DFT results

Sc3ThAs4 in Pm-3m, No. 221 by SCAN => DOS near EF (about ±0.4 eV) 0.258 states/eV per atom, energy relative to the composition-weighted average of ThAs and ScAs in their Fm-3m forms 77.61 meV per atom
NiAl in C2/m, No. 12 by DFT (PBE) => DOS near EF (about ±0.4 eV) 0.434 states/eV per atom